Computed values

MnAu6Ag2 [C2/m], +2.4% biaxial strain in the (100) plane, other dimensions held by MGGAC → net magnetization 0.50 Bohr magnetons per atom
Sc2Ag5 [I4/mmm] by PBEsol → reflectance at 589 nm 64.09 %, index of refraction n for 589 nm light 2.045, extinction coefficient κ (λ = 589 nm) 3.675, index of refraction n for 193 nm light 1.160, extinction coefficient κ (λ = 193 nm) 1.556
NbW3S5Te3 [P3m1], biaxially strained by +3% in the (0001) plane by HSE06+D3(BJ) → density of states within about 0.4 eV of the Fermi energy 0.193 states/eV per atom
SrO [P63/mmc], biaxially strained by +2% in the (11-20) plane by HSE06+BSE → median of the energy distribution of optical transitions 7.622 eV
Ce2SeH4 [R-3m] by MACE-MPA-0 (machine-learned potential) (remark: without LO-TO splitting) → highest-frequency Γ mode without LO–TO splitting 1115 cm-1
Cd3ZnSSe3 [P3m1] by Stillinger-Weber (force field) → elastic constant C44 31.01 GPa, ν_VRH 0.268, longitudinal sound speed in the polycrystalline material 4.416 km s⁻¹, transverse elastic wave velocity in the polycrystal 2.485 km s⁻¹, Debye temperature derived from elastic moduli 279.6 K
WFePt6 [P4/mmm] by LDA → density of states within about 0.4 eV of the Fermi energy 0.980 states/eV per atom, maximum local spin moment 2.987 μ_B
Tm2O2Se [P-3m1] by r²SCAN → density of states within about 0.2 eV of the Fermi energy 0.782 states/eV per atom, spin polarisation in the vicinity of the Fermi level -89.72 %, maximum local spin moment 1.857 μ_B
Ta8Co2AlGa [P422], biaxially strained by -3% in the (001) plane by r2SCAN+rVV10+SOC → theoretical E_g 0.00 eV
Cu2CdSiSe2Te2 [Fmm2], biaxially strained by -0.75% in the (100) plane by PBEsol → volume 24.4 Å^3/atom
Cd2Hg3Se2TeS2 [Pm], pressure: 1.5 GPa by HSE06 → theoretical E_g (direct) 0.295 eV
Pb2HgO2Cl2 [C2/m] by TASK → median of the energy distribution of optical transitions 8.059 eV
2H-NbSe2, uniaxially strained by +4.5% along [1-100], zero transverse strain by HSE06+D3(BJ) → density of states within about 0.2 eV of the Fermi energy 0.764 states/eV per atom, strain energy 20.48 meV atom⁻¹, axial stress under uniaxial loading (tensile positive) 7.074 GPa
CsHgCl3 [Pm-3m], at the lattice parameters of CsPbCl3 by LDA → B_0 14 GPa
Co6IrGe4 [P3m1] by PBEsol → net magnetization 0.34 Bohr magnetons per atom
MoPF6 [R-3] by r²SCAN → formation enthalpy -2.16 eV per atom
TiW2TaCo8 [P3m1] by MACE-MPA-0 (machine-learned potential) → volume 12.4 Å^3/atom
La4As2SSe2 [C2/m], under uniaxial strain of -1% in the [010] direction by r²SCAN → density of states within about 0.2 eV of the Fermi energy 0.329 states/eV per atom, strain energy 0.651 meV atom⁻¹, axial stress under uniaxial loading (tensile positive) -0.659 GPa
Ge3S2Te4 [P3m1] by HSE06+D3(BJ) → theoretical E_g 0.00 eV
stannite Cu2HgSnS4 by MS1 → volume 21.5 Å^3/atom
MnFe5GeGa [Amm2], +1.5% uniaxial strain along [010] by HSE06 → density of states within about 0.2 eV of the Fermi energy 0.319 states/eV per atom, spin polarisation in the vicinity of the Fermi level -17.18 %, maximum local spin moment 4.009 μ_B
Cu2ZnSnS4 [Ama2], +2.4% uniaxial strain along [100] by r²SCAN → density of states within about 0.4 eV of the Fermi energy 0.283 states/eV per atom, strain energy 2.000 meV atom⁻¹, axial stress under uniaxial loading (tensile positive) 1.267 GPa
NbMnPt4Al2 [P4/mmm] by HSE06 (remark: not the ground state; doubtful: it includes the strain energy of another functional's geometry) → formation enthalpy -0.86 eV per atom
In6NSb2PAs2 [Cm] by r²SCAN → unit-cell parameter a 15.95 Å, cell parameter along the b axis 4.242 Å, c-axis length 10.12 Å, mass density 5.686 g/cm³, average nearest-neighbor distance ⟨d_NN⟩ 2.508 Å, β (conventional cell) 105.8 deg